Simulation summary

HSE06@PBE run on 2H-WTe2 (space group P63/mmc), sheet, 4 layers finished: E_vac − E_VBM = 4.75 eV
r2SCAN meta-GGA run on rhombohedral Ba2N (dibarium nitride) (space group R-3m), (11-20) facet, 3.9 Å thick layer finished: electronic density of states near the Fermi level (within about 0.2 eV) = 0.464 states/eV per atom
revTPSS run on tetragonal VWTa2Ge2Si6 (space group I4mm) (remark: doubtful: it includes the strain energy of another functional's geometry) finished: formation energy per atom = -0.47 eV/atom
DFT (PBEsol) run on tetragonal Fe7CoNi6 (space group P4/mmm), Cu-for-Ni substitution (site 2 of 3), 8.33% Cu substitution finished: cell length a = 2.470 Å, lattice constant c = 24.80 Å, doped-site bond distance d_avg, averaged over the 12 nearest neighbours = 2.505 Å, atomic volume change ΔΩ/Ω0 = 0.683 %